Computed values

formula & case & functional & remark & lower limit of log10 of the uptake rate on TiSi$_{2}$(001) over that on SiO$_{2}$ at 350 °C & log10(r_TiSi$_{2}$(001)/r_SiO$_{2}$) upper bound (350 °C) \\
\hline
bare C54-TiSi2(001) versus amorphous SiO2 with 4.1 OH per nm² & initial uptake of (cyclopentadienyl)tris(dimethylamido)hafnium with no inhibitor, precursor at 10 Pa & transition-state theory on r²SCAN+rVV10 (no better than guessing on published processes) & this method missed its lab check on sticking probabilities; first steps on ideal surfaces, not a film's selectivity; one patch of a glass that a learned potential made; the limits are for a further step that takes 1 s or no time; the slab has a lower form; this approach missed its lab check on selectivity; uptake on TiSi2(001) may be too high & -1.8 & 0.0 \\